Computed values

Q: What does PBE+D3(BJ) give for a 2D sheet of ZrMoS4 (Cm) (N = 2 layers)?
A: The DOS within ~0.2 eV of E_F is 0.552 states/eV per atom.

Task: estimate the PBEsol result for a (110) film of IrAl (about 11 Å thick, with Zr for the outermost Al).
Answer: DOS within ~0.2 eV of E_F 0.485 states/eV per atom

Q: What does PBEsol give for the (110) surface of Li3In (Fm-3m) (t_film = 4.7 Å) (remark: doubtful)?
A: The DOS within ~0.2 eV of E_F is 0.418 states/eV per atom.

Task: estimate the LDA result for the (110) surface of MnCoNi2 (Pmmm) (t_film = 3.9 Å) (remark: not the ground state; doubtful).
Answer: DOS within ~0.2 eV of E_F 1.556 states/eV per atom, electron spin polarization in an energy window around E_F -36.66 % and largest atomic spin magnetic moment 3.010 μB

Q: What does PBEsol give for the (001) surface of MnP-type RuAs (t_film = 9.5 Å)?
A: The DOS within ~0.2 eV of E_F is 0.671 states/eV per atom.

Task: estimate the PBE result for the (001) surface of NbW2Si6 (C2/m) (t_film = 9.0 Å).
Answer: DOS within ~0.2 eV of E_F 0.524 states/eV per atom

Task: estimate the LDA result for the (110) surface of Ta2Nb4C3 (C2/m) (8.9 Å film).
Answer: DOS within ~0.2 eV of E_F 0.617 states/eV per atom

Task: estimate the PBEsol result for the (110) surface of RuCoAl2 (P4/mmm) (t_film = 8.2 Å).
Answer: DOS within ~0.2 eV of E_F 0.890 states/eV per atom

Q: What does LDA give for Pt2Si3 (P63/mmc)?
A: The DOS within ~0.2 eV of E_F is 0.317 states/eV per atom.

Task: estimate the LDA result for the (110) surface of WNi (P4/mmm) (11.3 Å film).
Answer: DOS within ~0.2 eV of E_F 0.921 states/eV per atom

Q: What does r²SCAN give for the (010) surface of TiNiGe2 (Pmn21) (11.8 Å film)?
A: The DOS within ~0.2 eV of E_F is 0.496 states/eV per atom.

Task: estimate the PBE result for the (010) surface of Fe2SiP (Pmc21) (t_film = 11.8 Å) (remark: doubtful).
Answer: DOS within ~0.2 eV of E_F 1.148 states/eV per atom

Task: estimate the r²SCAN result for the (11-20) surface of FeMnSSe (R3m) (t_film = 7.0 Å).
Answer: DOS within ~0.2 eV of E_F 0.499 states/eV per atom, electron spin polarization in an energy window around E_F 32.76 % and largest atomic spin magnetic moment 3.677 μB

Task: estimate the PBEsol result for the (11-20) surface of ZrWC2 (P-6m2) (t_film = 6.2 Å).
Answer: DOS within ~0.2 eV of E_F 0.572 states/eV per atom

Task: estimate the rev-vdW-DF2 result for RuCoNiGe6 (Imm2).
Answer: DOS within ~0.2 eV of E_F 0.439 states/eV per atom

Q: What does PBE+rVV10L give for the (11-20) surface of PtSTe (P3m1) (t_film = 5.8 Å) (remark: doubtful)?
A: The DOS within ~0.2 eV of E_F is 0.285 states/eV per atom.